Calculated properties

1. Cl diffusion along the Σ11 [1-10] symmetric tilt boundary with a (113) boundary plane in fcc Au: DFT-r2SCAN (remark: this method missed its lab check) segregation energy from its most stable site in bulk Au (negative if bound) -0.39 eV